{"compound": "amorphous indium-zinc oxide (2:1 In:Zn)", "system": "In atom (bonded to 6 O at 2.07 to 2.45 Å), non-defective cell, melt-quench realization 3", "method": "r2SCAN with semicore states", "remark": "such values missed their lab check, which had only other elements; a learned potential made the glass; the sign means little, as η is near 1", "C_Q (e²qQ/h) of ¹¹⁵In [MHz]": 223}